First-principles data

Formula	Symmetry	Theory	Result
LiAg2F6	Pc, monoclinic	r²SCAN	crystal density 4.73 g/cm³; cohesive energy (E_coh) 3.05 eV atom⁻¹
RuSi4P4	P21	r²SCAN	magnetization M 0.00 Bohr magnetons per atom
KAlTiO4	R3	r2SCANh	theoretical band gap 5.85 eV
TlNiPO4	Pna2_1, orthorhombic	r2SCAN+U	formation energy per atom -1.88 eV atom⁻¹